DFT results

At the ωB97M-V//ωB97X-D3(BJ) level, the gas-phase dissociative ionization e⁻ + MoO(Me-amd) → MoO + Me-amd⁺ (rearranged) + 2 e⁻ (Me-amd: N,N'-dimethylacetamidinato) (remark: not checked against measurements) shows a thermochemical reaction threshold ΔE(0 K) of 12.78 eV.

At the PBE0-D3(BJ)//ωB97X-D3(BJ) level, the gas-phase dissociative ionization e⁻ + CHFClBr → CHClBr⁺ + F + 2 e⁻ shows a thermochemical reaction threshold ΔE(0 K) of 12.69 eV.